Simulation summary

We ran r2SCAN+rVV10 on a 6-atom W cluster on bare AlN(10-10) (lowest form found, unreacted with the surface) (remark: this method missed its lab check; a larger cell may hold a lower, longer shape; the flat form isn't level) and found that its energy per atom to break the cluster up completely into isolated adatoms on the surface is 2.47 eV, its detachment energy of one atom to an isolated adatom is 3.43 eV, its formation energy per atom with respect to bulk metal is 2.60 eV, its average energy per atom needed to remove all atoms of the cluster from the surface to vacuum as free atoms is 5.75 eV, its energy required to break up into separate 4- and 2-atom clusters on the surface is 3.77 eV and its energy required to break up into separate 3- and 3-atom clusters on the surface is 3.64 eV. We ran PBEsol ΔSCF on r2SCAN geometries on a C–F defect pair (C_O–F_O) in bixbyite In2O3 [Ia-3] (charge +1, atom: In with 4 O at 2.16 to 2.26 Å, 1 C at 2.20 Å and 1 F at 2.44 Å, 2.2 Å from the defect) (remark: such values missed their lab check, which had only other elements) and found that its In 3d core-level shift relative to the same site in the perfect crystal is 0.06 eV and its In 3d BE shift referenced to the mean over In sites in the pristine host is 0.03 eV. When F-decorated O vacancy near the interface of amorphous HfO2 on amorphous In3GaZn2O8 (depth in a-In3GaZn2O8 = 6.4 Å, relative to interface 1) is calculated with HISS (remark: one site in one model; shallow levels aren't counted), the equilibrium charge state over the entire bandgap of amorphous In3GaZn2O8 is 1 e. We ran optB88-vdW//rev-vdW-DF2 on *RhO(CH2CHCH2) → *Rh(CH2CHCH2) + *O over Rh(211) (remark: this method puts whole depositions too far uphill) and found that its ΔEr (each adsorbed species calculated separately) is -0.19 eV. When B on C's site next to O on C's site in 3C-SiC [F-43m] (in its lowest form at each charge) is calculated with r2SCAN (remark: not checked against measurements), the lowest eigenvalue of the elastic dipole tensor in charge state +1, with the Fermi level at the VBM (positive for lattice expansion) is 3.3 eV, the P2 (principal elastic dipole components ordered P1 ≤ P2 ≤ P3, positive = expansive), q = +1, EF = E_VBM is 4.1 eV and the maximum eigenvalue of the elastic dipole tensor Pij for q = +1 and EF = E_VBM (positive = expansive) is 9.4 eV. When W(CO)6 on 2×1-reconstructed Si0.5Ge0.5(100) with both atoms of each dimer capped by one Cl (coverage 0.82 × 10¹⁴ cm⁻², molecular state) is calculated with ωB97M-V//r2SCAN+rVV10 (remark: not checked against measurements; one random arrangement of the alloy), the electronic adsorption energy ΔE_ads, exothermic negative is -0.58 eV. We ran LAK on r2SCAN geometries on an In atom (bonded to 6 O; 3.53 Å from the defect) at an O vacancy holding two H (charge 0; as two H on metals; the missing O was bonded to 2 In and 2 Ga; nearest metals Ga at 2.1 Å, In at 2.1 Å, Ga at 2.2 Å, In at 2.5 Å and Ga at 3.3 Å) in amorphous In-Ga oxide (In:Ga = 3:1) (remark: such values missed their lab check, which had only other elements; a learned potential made the glass) and found that its C_Q(¹¹⁵In) is -109 MHz. We ran harmonic transition-state theory on RPBE//rev-vdW-DF2 on *CHOH → *HCO + *H over Mo(111) and found that its log10 kf(200 °C) in s⁻¹ is 10.4, its log10 kf(300 °C) in s⁻¹ is 10.9, its log10 kf(400 °C) in s⁻¹ is 11.3 and its log10(k_rev/s⁻¹) at 300 °C, per site at unit coverages is 2.0.